DFT results

triclinic C$_{13}$H$_{14}$Br$_{2}$ (space group P$\bar{1}$, no. 2) by r²SCAN+rVV10 => distance to the next valence band 0.01 eV
Ba2In2O5 (space group Pmm2) by r²SCAN => distance to the next valence band 0.19 eV
triclinic C$_{28}$H$_{22}$Ag$_{2}$Cl$_{2}$O$_{8}$ (space group P$\bar{1}$, no. 2) by r²SCAN+rVV10 => distance to the next valence band 0.80 eV
orthorhombic zinc metasilicate (space group Ibam, no. 72) by r²SCAN => distance to the next valence band 0.00 eV